Li2CdBr4 in P-42m by r2SCAN+D3(BJ)-ATM → directional harmonic mean hole mass ⟨1/mh*⟩⁻¹ 1.195 m₀
intermetallic RhPt₂Zn in Cmmm, under biaxial strain of -3% in the (001) plane by r²SCAN → d_max from Zn to its first coordination shell 2.831 Å, strain perpendicular to the (001) plane 3.257 %
ordered Al₀.₅In₀.₅O in I4mm by HISS → mean atomic volume 14.8 Å^3/atom
nickel boride (NiB) in Cmcm by PBEsol+DMFT → highest long-lived on-site d-electron moment in the paramagnetic (PM) phase 0.015 μ_B, max. instantaneous d moment 1.054 μ_B, ratio of the quasiparticle effective mass to the band mass 1.167
Zn₃Pb₂SiP₆ in C2 by r²SCAN → average of the 4 shortest interatomic distances from the Pb site 2.610 Å
PNO in Cc, under biaxial strain of +2% in the (001) plane by r²SCAN → E_strain 1.967 meV/atom, average of the two in-plane principal stresses (tension taken as positive) 1.651 GPa
LiAg2In3O6 in C2/m by r²SCAN → directional harmonic mean hole mass ⟨1/mh*⟩⁻¹ 1.532 m₀
ordered Cd₀.₄Zn₀.₆O in I-4m2 by r2SCAN+rVV10 (remark: doubtful: it includes the strain energy of another functional's geometry) → formation energy from the elements -1.45 eV/atom
post-perovskite CaSnO₃ by PBEsol+D3 → energy difference ΔE with respect to the R-3 phase 1.14 meV/atom
intermetallic Ti₄Ru₃Al in P4/mmm by PET-OMAD-S (machine-learned potential) → Voigt–Reuss–Hill shear modulus 84.01 GPa, Young's modulus E in the Hill approximation 216.7 GPa, elastic stiffness coefficient c11 294.9 GPa, elastic stiffness coefficient c12 109.7 GPa, elastic stiffness coefficient c13 125.0 GPa, elastic stiffness coefficient c33 240.0 GPa
Zn₅S₂Se₂Te in R3m by r²SCAN → formation energy from the elements -0.81 eV/atom
Zr₃IrCoNiAl₃ in P-6 by GGA-PBEsol → mean atomic volume 15.9 Å^3/atom
Mg₃Zn₃S₄Te₂ in P3m1 by r²SCAN → electron effective mass 0.21 m₀
InPOS₃ in P1, with the lattice vectors of GaPOS₃ by GGA-PBEsol → calculated minimum direct band gap 2.431 eV
intermetallic Sc₃ZrCu₂ in P4/mmm by PET-OMat-S (machine-learned potential) → maximum zone-centre phonon frequency ω_max of the modelled cell 237.3 1/cm
Ti₃VCN₃ in Pmm2 by TM (remark: doubtful: it includes the strain energy of another functional's geometry) → formation energy from the elements -1.48 eV/atom
MgCd₂S₂Se in Imm2, pressurized to 3 GPa by HSE → calculated minimum direct band gap 2.542 eV
intermetallic YAgGa₂Al in I-4m2 by PET-OMat-S (machine-learned potential) → formation energy from the elements -0.44 eV/atom
ordered Zn₀.₅Cd₀.₅O in P4/mmm, uniaxial [001] strain of +3.6% by HSE (remark: without LO-TO splitting) → highest-frequency Γ mode without LO–TO splitting 433 1/cm
ordered Ge₀.₇₅Si₀.₂₅ in P3m1, (0001) in-plane biaxial strain of +2%, no out-of-plane cell relaxation by r²SCAN (remark: doubtful: the gap is so narrow that the bands may be crossed or inverted) → calculated band-gap energy 0.06 eV
barium oxide (Ba₄O₃) in P-43m by BEEF-vdW → mean atomic volume 32.7 Å^3/atom
hexagonal BaBr₂, uniaxial [1-100] strain of -3% by HSE → calculated minimum direct band gap 5.045 eV
ordered Cd₀.₅Zn₀.₅Te in P-4m2 by vdW-DF-C09 → calculated minimum direct band gap 0.853 eV
Cr4In in I4/m by HSE → bulk modulus 209 GPa
CdHg₅S₂Se₄ in P1, under biaxial strain of -0.5% in the (001) plane by PET-MAD-S 1.6 (machine-learned potential) → E_strain 0.243 meV/atom, average of the two in-plane principal stresses (tension taken as positive) -0.307 GPa
intermetallic Zr₂PtPdGa₂ in P-6m2 by GGA-PBEsol → calculated band-gap energy 0.00 eV
intermetallic Ti₃Ni in P4/mmm by MACE-MPA-0 (machine-learned potential) → lowest optical phonon frequency at Γ (imaginary shown as negative) 146.2 1/cm
Ti₂CS in R3m by r²SCAN → formation energy from the elements -1.42 eV/atom
RbKTl2BrCl3 in Pm by GGA-PBEsol → bulk modulus 19 GPa
intermetallic MnPd₂In in Fm-3m, under biaxial strain of -1.5% in the (001) plane by MACE-MPA-0 (machine-learned potential) → E_strain -0.519 meV/atom, average of the two in-plane principal stresses (tension taken as positive) 0.326 GPa
InAlPAs in P-4m2 by r²SCAN → calculated minimum direct band gap 1.439 eV
Ti2MoNi in Cmmm by GGA-PBEsol (remark: doubtful: it relaxed to a cell whose proportions differ from the given one's by over 8%) → mean atomic volume 14.3 Å^3/atom